[optB88-vdW//rev-vdW-DF2] surface reaction Mo(PF₂)(PF₃)_ads → Mo(PF₃)_ads + PF₂_ads over Mo(110) (remark: this method puts whole depositions too far uphill): ΔE_rxn (species adsorbed separately) = 0.03 eV